DFT results

Within PBE+D3(BJ), InGaSSe in Pm is found to have a cell parameter a of 6.611 Å, a b-axis lattice constant of 3.820 Å, a unit-cell edge length c of 16.02 Å, a ρ of 4.851 g/cm^3, an average nearest-neighbor distance ⟨dNN⟩ of 2.488 Å and a β (conventional cell) of 90.04 deg.